orthorhombic Al5BiP4 [No. 38] / r2SCAN+rVV10 / V/N: 21.2 Å³ per atom
triclinic Ba2Fe2O5 (dibarium ferrite) [No. 1] / DFT-r2SCAN / V/N: 15.2 Å³ per atom
Mn2CoB4 [Pmmm] / DFT-r2SCAN / V/N: 8.0 Å³ per atom
orthorhombic CoPd11Si6 [No. 38] / DFT-r2SCAN / V/N: 14.0 Å³ per atom
orthorhombic NaSrP [No. 62] / DFT-r2SCAN / V/N: 25.4 Å³ per atom
monoclinic Ta2O2N [No. 11], spin-restricted / DFT-r2SCAN / V/N: 11.8 Å³ per atom
Ta4B27 [P-3m1], no spin / DFT-r2SCAN / V/N: 8.5 Å³ per atom
orthorhombic NbCO4 [No. 35] / r2SCAN+rVV10 / V/N: 15.9 Å³ per atom
monoclinic CaAlSn5 [No. 12] / DFT-r2SCAN / V/N: 31.3 Å³ per atom
MgSb2SiTe6 [Pm], no spin / r2SCAN+rVV10 / V/N: 32.1 Å³ per atom
monoclinic RhVS4 [No. 14] / r2SCAN+rVV10 / V/N: 17.5 Å³ per atom
orthorhombic PtSnO4(CO2) [No. 31] / r2SCAN+rVV10 / V/N: 11.9 Å³ per atom